Calculations on GeRh4Sc2Zn (space group C2/m) with r2SCAN (remark: doubtful: the average over energy may be far from the value at the Fermi level itself, and can even change the other way) yield a N(E) within ~0.4 eV of EF of 0.238 states/eV per atom.
Calculations on AlBeClNa4O12Si4 (space group I-4) with HSE06 yield a computed maximum gap around the Fermi energy of 6.404 eV and a computed ε(lowest unoccupied) − ε(highest occupied) of 6.404 eV.
Calculations on P on the Se site (PSe) in AuSeTl (space group C2/m) (sublattice concentration 1/12) with r2SCAN yield a lattice constant a of 10.67 Å, a cell length b of 6.804 Å, a unit-cell edge length c of 5.486 Å, an average distance from the impurity site to the 2 nearest atoms of 2.308 Å and a relative change in volume per atom of -0.621 %.
With LDA, we obtain for a free-standing 2D crystal of Se2V (space group Cmce) (1 monolayer) a total magnetic moment per atom of 0.32 μB/atom.
With r2SCAN, we obtain for AlAsGa2S3 (space group Cm) an average nearest-neighbor distance around S (CN = 2) of 2.284 Å.
Calculations on Pd5Pt(11-20) (space group P-6m2) (d_slab = 6.8 Å) with r2SCAN yield a surface formation energy of 1.77 J/m2.
With PBEsol, we obtain for CdKSnTe4Tl(001) (space group I222) (d_slab = 12.7 Å) a surface formation energy of 0.19 J/m2.
With HSE06, we obtain for AsMo2P3(010) (space group Cm) (d_slab = 7.9 Å) (remark: doubtful: it includes the strain energy of another functional's geometry) a surface formation energy of 2.53 J/m2.
Calculations on Fr2I5Na3 (space group C2/m) with PBEsol yield a computed maximum gap around the Fermi energy of 3.299 eV and a computed ε(lowest unoccupied) − ε(highest occupied) of 3.299 eV.
Calculations on Sc2Ni3Si (space group P63/mmc) with SOGGA11 yield a N(E) within ~0.4 eV of EF of 0.617 states/eV per atom.
With PBEsol, we obtain for Bi on the S site (BiS) (site 1 of 2) in Ca5S6Sr (space group C2/m) (sublattice concentration 1/18) a net magnetic moment of the simulation cell (spin only) of 1 Bohr magnetons and a largest on-site spin moment of 0.373 Bohr magnetons.
With PBEsol, we obtain for Ag2Cu7(11-20) (space group P-31m) (d_slab = 4.6 Å) a workfunction of 4.60 eV.